Task: estimate the r²SCAN result for an extra Mo atom in densified amorphous SiO2 (charge +1, mean over cells' lowest sites) (remark: this method missed its lab check; the glass is a bond-switching model).
Answer: distance from Mo to its nearest atom 2.08 Å

Task: estimate the r²SCAN result for an extra Mo atom in amorphous Ge2As3Se5 (charge +1, mean over cells' lowest sites) (remark: this method missed its lab check; a learned potential made the glass; the guest binds to a flaw of the glass in some cells).
Answer: distance from Mo to its nearest atom 2.53 Å